Computed values

| crystal | space group | case | method | remark | formation energy [eV] |
|---|---|---|---|---|---|
| CaY3Ag4 | #123 | neutral missing Ca atom (VCa), 32-site supercell, all Δμ = 0 relative to the elemental phases | r2SCAN meta-GGA | - | 2.16 |
| CdHgZn2Se4 | P1 | neutral Hg vacancy, 32-atom cell, from the pure elements | r2SCAN meta-GGA | - | 2.24 |
| Sb3Te2S | #164 | neutral missing Sb atom (VSb) (site 2 of 3), 48-site supercell, all Δμ = 0 relative to the elemental phases | optB86b-vdW | doubtful: it includes the strain energy of another functional's geometry | 1.40 |
| SrMgIrO6 | #149 | neutral Sr interstitial (Sr_{i}), 27-site supercell, all Δμ = 0 relative to the elemental phases | AM05 | doubtful: it includes the strain energy of another functional's geometry | -5.04 |
| Cs2PdH4 | #136 | neutral missing H atom (VH) (site 2 of 2), 28-site supercell, all Δμ = 0 relative to the elemental phases | DFT-LDA | doubtful: it includes the strain energy of another functional's geometry | 1.46 |
| Zr3TiSb2As2 | #156 | neutral Ti antisite on the As site (TiAs) (next to 3 Ti and 3 Zr), 32-site supercell, all Δμ = 0 relative to the elemental phases | HSE06 hybrid DFT | doubtful: it includes the strain energy of another functional's geometry | 4.58 |
| Mo6PtGa | Pm-3 | neutral Mo vacancy, 32-atom cell, from the pure elements | r2SCAN meta-GGA | - | 2.88 |
| Pb8S4SeTe3 | #2 | neutral Pb antisite on the S site (PbS) (site 1 of 2), 32-site supercell, all Δμ = 0 relative to the elemental phases | PET-OMAD-S (machine-learned potential) | - | 2.31 |
| Rh2Ga2Ge | #164 | neutral H in an interstitial position (H_{i}), 30-site supercell, all Δμ = 0 relative to the elemental phases | DFT (PBEsol) | - | 0.22 |
| HfNb2TiO8 | #6 | neutral missing O atom (VO) (site 1 of 8), 24-site supercell, all Δμ = 0 relative to the elemental phases | DFT (PBEsol) | - | 5.66 |
| Rh3Sn7 | #229 | neutral missing Sn atom (VSn) (4-fold site), Rh-rich case, periodic cell with 40 atoms | HSE06 hybrid DFT | doubtful: it includes the strain energy of another functional's geometry | 0.10 |
| NaCaYF6 | #143 | neutral missing F atom (VF) (next to 1 Ca, 8 F, 1 Na and 2 Y), 27-site supercell, all Δμ = 0 relative to the elemental phases | DFT (PBEsol) | - | 6.54 |
| InAl3As4 | #156 | neutral Al antisite on the In site (AlIn), 32-site supercell, all Δμ = 0 relative to the elemental phases | PET-OMat-S (machine-learned potential) | - | -0.68 |
| SnGeSi6 | #156 | neutral Ge antisite on the Si site (GeSi) (site 4 of 6), 32-site supercell, all Δμ = 0 relative to the elemental phases | r²SCAN+SOC | doubtful: it includes the strain energy of another functional's geometry | -0.02 |
| Cd7HgSe8 | P3m1 | neutral Cd vacancy (site 3 of 7), 48-atom cell, from the pure elements | DFT-LDA | doubtful: it includes the strain energy of another functional's geometry | 3.71 |
| Hf6FeGe2 | P31m | neutral Hf vacancy (14-fold site), 27-atom cell, from the pure elements | DFT (PBEsol) | - | 2.81 |